Computed values

Crystal & Case & Theory & Remark & Energy relative to the polar Pca21 phase [meV per formula unit] \\
\hline
monoclinic (P21/c) Hf0.5Zr0.5O2 with Mg on 6.25% of the cation sites and compensating vacancies on 3.12% of the O sites & stress-free, one quasi-random Hf15Zr15Mg2O62 cell & r2SCAN+rVV10 & not checked against measurements & -39.7 \\
Al/Ta-codoped ZrO$_{2}$ in the antipolar Pbca phase, 3.12 cation% Al and 3.12 cation% Ta & cell and ions relaxed to zero stress, single Zr$_{30}$AlTaO$_{64}$ SQS cell & PBEsol & not checked against measurements & -6.0 \\
dual cation-doped m-ZrO$_{2}$ (P21/c) with Al on 3.12% and Sc on 3.12% of cation sites and charge-compensating vacancies on 1.56% of O sites & cell and ions relaxed to zero stress, single Zr$_{30}$AlScO$_{63}$ SQS cell & HSE06 on r2SCAN+rVV10 geometries & not checked against measurements & -60.3 \\
non-polar orthorhombic (Pbcn) HfO2 with uncompensated vacancies on 4.69% of the O sites & fully relaxed Hf$_{32}$O$_{61}$ supercell & r²SCAN & not checked against measurements & 60.9 \\
t-phase ZrO$_{2}$ (P42/nmc) with 6.25% Er (cation-site basis) and 1.56% compensating O vacancies (O-site basis) & cell and ions relaxed to zero stress, single Zr$_{30}$Er$_{2}$O$_{63}$ SQS cell & LDA & the same calculation in r2SCAN+rVV10 missed its lab check & -21.8 \\
bismuth-doped o-Hf$_{0.5}$Zr$_{0.5}$O$_{2}$ (Pbcn), dopant content 12.5% of cation sites, compensating oxygen-vacancy content 3.12% of oxygen sites & cell and ions relaxed to zero stress, single Hf$_{14}$Zr$_{14}$Bi$_{4}$O$_{62}$ SQS cell & PBEsol & not checked against measurements & 52.8 \\
Ti-doped t-Hf$_{0.5}$Zr$_{0.5}$O$_{2}$ (P42/nmc, 12.5% Ti on cation sites) & cell and ions relaxed to zero stress, single Hf$_{14}$Zr$_{14}$Ti$_{4}$O$_{64}$ SQS cell & r2SCAN+rVV10 & this method missed its lab check; the tetragonal cell is distorted, and is tetragonal only on average & 25.5 \\
Cd:Hf$_{0.5}$Zr$_{0.5}$O$_{2}$ in the antipolar Pbca phase, 3.12 cation% Cd, with compensating V_O on 1.56% of O sites & cell and ions relaxed to zero stress, single Zr$_{16}$Hf$_{15}$CdO$_{63}$ SQS cell & HSE06 on r2SCAN+rVV10 geometries & not checked against measurements & -9.3 \\
Yb:ZrO$_{2}$ in the antipolar Pbca phase, 6.25 cation% Yb, with compensating V_O on 1.56% of O sites & cell and ions relaxed to zero stress, single Zr$_{30}$Yb$_{2}$O$_{63}$ SQS cell & LDA & not checked against measurements & -9.0 \\
Gd-doped m-ZrO$_{2}$ (P21/c), 12.5 cat% Gd, with 3.12% compensating O vacancies & cell and ions relaxed to zero stress, single Zr$_{28}$Gd$_{4}$O$_{62}$ SQS cell & LDA & not checked against measurements; a more distorted form of the stress-free polar phase is lower & -27.0 \\
antipolar orthorhombic (Pbca) ZrO2 with Ce on 25% of the cation sites & stress-free, one quasi-random Zr24Ce8O64 cell & r2SCAN+rVV10 & not checked against measurements; the polar phase is strongly distorted & 3.0 \\
t-phase Hf$_{0.5}$Zr$_{0.5}$O$_{2}$ (P42/nmc) with 6.25% Co (cation-site basis) and 3.12% compensating O vacancies (O-site basis) & cell and ions relaxed to zero stress, single Hf$_{15}$Zr$_{15}$Co$_{2}$O$_{62}$ SQS cell & r²SCAN & the same calculation in r2SCAN+rVV10 missed its lab check & 7.9 \\
antipolar orthorhombic (Pbca) Hf0.5Zr0.5O2 with Si on 3.12% of the cation sites and uncompensated vacancies on 1.56% of the O sites & stress-free, one quasi-random Zr16Hf15SiO63 cell & HSE06 on r2SCAN+rVV10 geometries & not checked against measurements & 14.8 \\
Ce-doped t-HfO$_{2}$ (P42/nmc, 12.5% Ce on cation sites) & cell and ions relaxed to zero stress, single Hf$_{28}$Ce$_{4}$O$_{64}$ SQS cell & HSE06 on r2SCAN+rVV10 geometries & the same calculation in r2SCAN+rVV10 missed its lab check; the tetragonal cell is distorted, and is tetragonal only on average & 45.2 \\
Ca:Hf$_{0.5}$Zr$_{0.5}$O$_{2}$ in the antipolar Pbca phase, 6.25 cation% Ca, with compensating V_O on 3.12% of O sites & cell and ions relaxed to zero stress, single Hf$_{15}$Zr$_{15}$Ca$_{2}$O$_{62}$ SQS cell & LDA & not checked against measurements & -16.2 \\
Ba:ZrO$_{2}$ in the antipolar Pbca phase, 3.12 cation% Ba, with compensating V_O on 1.56% of O sites & cell and ions relaxed to zero stress, single Zr$_{31}$BaO$_{63}$ SQS cell & HSE06 on r2SCAN+rVV10 geometries & not checked against measurements & -9.1 \\
La-doped m-HfO$_{2}$ (P21/c), 18.8 cat% La, with 4.69% compensating O vacancies & cell and ions relaxed to zero stress, single Hf$_{26}$La$_{6}$O$_{61}$ SQS cell & r2SCAN+rVV10 & not checked against measurements; the polar phase is strongly distorted & 16.2 \\
ZrO$_{2}$ with the monoclinic P21/c structure and dual cation substitution by In (12.5%) and Nb (12.5%) & cell and ions relaxed to zero stress, single Zr$_{24}$In$_{4}$Nb$_{4}$O$_{64}$ SQS cell & r2SCAN+rVV10 & not checked against measurements & -22.2 \\
Lu-doped m-Hf$_{0.5}$Zr$_{0.5}$O$_{2}$ (P21/c), 12.5 cat% Lu, with 3.12% compensating O vacancies & cell and ions relaxed to zero stress, single Hf$_{14}$Zr$_{14}$Lu$_{4}$O$_{62}$ SQS cell & r²SCAN & not checked against measurements & -37.6 \\
antipolar orthorhombic (Pbca) ZrO2 with Gd on 12.5% of the cation sites and Ta on 12.5% of the cation sites & stress-free, one quasi-random Zr24Gd4Ta4O64 cell & PBEsol & not checked against measurements & -8.5 \\
monoclinic (P21/c) ZrO2 with Nb on 3.12% of the cation sites and N on 1.56% of the anion sites & stress-free, one quasi-random Zr31NbO63N cell & PBEsol & not checked against measurements & -55.5 \\
tetragonal (P42/nmc) ZrO2 with Y on 12.5% of the cation sites and compensating vacancies on 3.12% of the O sites, with the dopants filling adjacent cation planes in turn, normal to the polar phase's c axis & stress-free, Zr28Y4O62 cell & HSE06 on r2SCAN+rVV10 geometries & the same calculation in r2SCAN+rVV10 missed its lab check; the polar phase is strongly distorted & -28.9 \\
antipolar orthorhombic (Pbca) HfO2 with La on 6.25% of the cation sites and F on 3.12% of the anion sites & stress-free, one quasi-random Hf30La2O62F2 cell & r2SCAN+rVV10 & not checked against measurements & -11.7 \\
monoclinic (P21/c) Hf0.5Zr0.5O2 with Ge on 6.25% of the cation sites and uncompensated vacancies on 3.12% of the O sites & stress-free, one quasi-random Hf15Zr15Ge2O62 cell & PBEsol & not checked against measurements & -33.1 \\